Calculated properties

rev-vdW-DF2//r2SCAN+rVV10 gives the removal of one surface atom as GeH3(g) on Ge(110), with one H on each top Ge atom, after adsorbing 4.4 H per nm² (1.36 nm² cell) (remark: not checked against measurements; a rebuilt layer, which a real surface needn't reach; an upper bound) a removal energy (at the easiest site found, with any ligands taken from the surface) of 2.65 eV.
r2SCAN+rVV10 predicts that the removal of one surface atom as CF2(g) on diamond(100)-(2×1), with one H on each dimer atom, after replacing 11.9 H per nm² by F (1.01 nm² cell) (remark: not checked against measurements; an upper bound) has a removal energy (at the easiest site found, with any ligands taken from the surface) of 7.93 eV.
RPBE//r2SCAN+rVV10 predicts that the removal of one surface atom as SiCl3(g) on (0001̄) face of 4H-SiC with one H on each top C atom, after adsorbing 6.1 HCl units per nm² (0.98 nm² cell) (remark: not checked against measurements; a rebuilt layer, which a real surface needn't reach; an upper bound; on the hexagonally stacked one of this polytype's two terraces) has a removal energy (at the easiest site found, with any ligands taken from the surface) of 1.32 eV.